surface reaction cyclo[C(CH₂)CHCHCHCH](ads) → cyclo[C(CH)CHCHCHCH](ads) + H(ads) on Ir(211) | harmonic transition-state theory on optB88-vdW//rev-vdW-DF2 (remark: the same calculation in rev-vdW-DF2 missed its lab check on barriers) | base-10 logarithm of the forward reaction rate constant in s⁻¹ at 200 °C 4.2 | base-10 logarithm of the forward reaction rate constant in s⁻¹ at 300 °C 5.7 | base-10 logarithm of the forward reaction rate constant in s⁻¹ at 400 °C 6.8 | log10(k_rev/s⁻¹) at 300 °C, per site at unit coverages 6.9 | log10 of the reactive uptake coefficient per gas-surface collision at T = 300 °C 0.0
elementary step SiBrI₂* + * → SiBrI* + I* on tetragonal MoSi₂(112) with Si termination | harmonic transition-state theory on optB88-vdW//rev-vdW-DF2 (remark: the same calculation in rev-vdW-DF2 missed its lab check on barriers; the surface itself rearranges) | base-10 logarithm of the forward reaction rate constant in s⁻¹ at 200 °C 8.8 | base-10 logarithm of the forward reaction rate constant in s⁻¹ at 300 °C 9.5 | base-10 logarithm of the forward reaction rate constant in s⁻¹ at 400 °C 9.9 | log10(k_rev/s⁻¹) at 300 °C, per site at unit coverages 6.0
dissociation step *CH₃NC(CH₃)(O)NCH₃ → *CH₃NC(CH₃)O + *CH₃N on the (10-15) facet of Ru | harmonic transition-state theory on r²SCAN+rVV10//rev-vdW-DF2 (remark: the same calculation in rev-vdW-DF2 missed its lab check on barriers) | base-10 logarithm of the forward reaction rate constant in s⁻¹ at 200 °C 7.9 | base-10 logarithm of the forward reaction rate constant in s⁻¹ at 300 °C 9.0 | base-10 logarithm of the forward reaction rate constant in s⁻¹ at 400 °C 9.8 | log10(k_rev/s⁻¹) at 300 °C, per site at unit coverages -5.7
elementary step CH₂CHCH₂* + O* → CH₂CCH₂* + OH* on Mo(111) | harmonic transition-state theory on rev-vdW-DF2 (remark: this method missed its lab check on barriers) | log10 of the forward rate coefficient in s⁻¹ per surface site at 200 °C, for unit coverages of the reactants 1.3 | log10 of the forward rate coefficient in s⁻¹ per surface site at 300 °C, for unit coverages of the reactants 3.3 | log10 of the forward rate coefficient in s⁻¹ per surface site at 400 °C, for unit coverages of the reactants 4.7 | log10(k_rev/s⁻¹) at 300 °C, per site at unit coverages 7.5